Computed values

With optB86b-vdW on r2SCAN geometries, we obtain for Mg in solid solution in niobium carbide in #225 (rich limits set by the pure elements or spontaneous vacancies, ignoring other compounds) (remark: the same calculation in r2SCAN missed its lab check; this route is in doubt) an equilibrium activation energy of diffusion by Nb vacancies, from its most stable site (Nb-rich) of 8.68 eV and an equilibrium activation energy of diffusion by Nb vacancies, from its most stable site (C-rich) of 8.55 eV.
With PBEsol on r2SCAN geometries, we obtain for Ti in solid solution in Nb4N3 in #139 (rich limits set by the pure elements or spontaneous vacancies, ignoring other compounds) (remark: the same calculation in r2SCAN missed its lab check) an equilibrium activation energy of diffusion by Nb vacancies, from its most stable site (Nb-rich) of 5.81 eV and an equilibrium activation energy of diffusion by Nb vacancies, from its most stable site (N-rich) of 3.77 eV.
Calculations on dissolved Rh in Nb2N in P-31m (rich limits set by the pure elements or spontaneous vacancies, ignoring other compounds) with optB86b-vdW on r2SCAN geometries (remark: the same calculation in r2SCAN missed its lab check) yield an equilibrium activation energy of diffusion by Nb vacancies, from its most stable site (Nb-rich) of 5.55 eV and an equilibrium activation energy of diffusion by Nb vacancies, from its most stable site (N-rich) of 3.97 eV.